Ni2ZrY in Pmma
functional: DFT-r2SCAN
ρ: 6.81 g/cm^3
ΔE vs. competing phases: 50 meV atom⁻¹
cohesion energy: 5.14 eV/atom
DOS(EF): 0.70 per eV per atom

AgPd7As2 in I4/mmm
functional: DFT-r2SCAN
enthalpy of formation: -0.3 eV/atom

ordered In0.875Ga0.125Sb in F-43m
functional: DFT-HSE06
remark: without spin-orbit coupling
calculated band gap: 0.3 eV

ScPdZn in Cmcm, (130) surface
functional: the study of adsorption in HSE06+D4 (starting from r2SCAN's structures)
energy of adsorption of CH3 from the D4-corrected HSE06 hybrid functional: 0.06 eV

CdAg2SiSe3S in Cm, substitutional Co impurity at the Si site
functional: the study of a defect (r2SCAN+rVV10, against HSE06's band edges)
E_f(defect) at EF = (EV + EC)/2 for the most favorable chemical potentials: 1.08 eV
ΔHf of the defect at EF = E_VBM + Eg/2 on its energetically preferred site, in its most favorable growth limit: 1.08 eV

La4Sb3Te(001) surface in I4/mmm
functional: DFT-r2SCAN
remark: on the La2SbTe side of (001), next to La and Sb
r2SCAN H2(g) dissociative chemisorption barrier: 1.31 eV
E_ads(dissociated H2, adjacent fragments, r2SCAN): 0.90 eV

Rh3SrSi2 in Imma
functional: DFT-r2SCAN
ρ: 7.61 g/cm^3
ΔE vs. competing phases: -65 meV atom⁻¹
cohesion energy: 5.52 eV/atom
DOS(EF): 0.34 per eV per atom

BiPtMg(110) surface in F-43m
functional: DFT-r2SCAN
surface energy per unit area: 0.8 J/m²

ordered Hf0.75Zr0.25N in P-6m2
functional: DFT-r2SCAN
enthalpy of formation: -1.9 eV/atom

PtB(01-12) surface in R-3m
functional: DFT-PBEsol
workfunction: 5.3 eV

SbTeSe4(001) surface in P2/m
functional: r2SCAN+D4
surface energy per unit area: 0.1 J/m²

V3Th2KO12 in C2/c
functional: r2SCAN+U
bulk modulus K: 74 GPa

BiRbSiS4(001) surface in P21/c
functional: DFT-r2SCAN
surface energy per unit area: 0.2 J/m²

Al2MgGeN4 in Pmn21
functional: derived from HSE06, and from the study of doping limits (r2SCAN, against HSE06's band edges)
Fermi energy range ΔEF between the two doping limits: 1.09 eV

BaMg2O3 in Immm
functional: DFT-HSE06
calculated smallest direct gap: 4.93 eV
calculated band-gap energy (incl. SOC): 4.71 eV

Ti2Ge in P63/mmc
functional: DFT-r2SCAN
average volume per atom: 16 A^3/atom

Mo4N3 in Imm2, H interstitial defect
functional: DFT-r2SCAN
remark: in a cell of 14 atoms
Eb of one added H atom: -0.31 eV
volume change on inserting one H atom: 1.6 Å3

In4Au2La in Pnma, P interstitial defect
functional: DFT-r2SCAN
Eb of one added P atom: -0.90 eV
volume change on inserting one P atom: 28.4 Å3
ΔM_tot of the cell on adding one P atom: 0.00 Bohr magnetons

MnTi3B4 in Pmmm
functional: DFT-r2SCAN
bulk modulus K: 219 GPa

LuSF in R-3m
functional: DFT-HSE06
calculated band gap: 3.4 eV

Al4Ti2Ho in I4/mmm
functional: DFT-r2SCAN
bulk modulus K: 102 GPa

MgBeGe2As4 in I-4
functional: DFT-r2SCAN
ρ: 4.48 g/cm^3
ΔE vs. competing phases: 45 meV atom⁻¹
cohesion energy: 3.35 eV/atom

Bi3MnNb12O36 in P1, (10-2) surface
functional: DFT-r2SCAN
surface energy per unit area: 0.7 J/m²

SnBe15Se8S8 in Fmm2
functional: a fit to the RPA's screening (on r2SCAN's bands)
inverse range of the dielectric screening: 1.27 Å⁻¹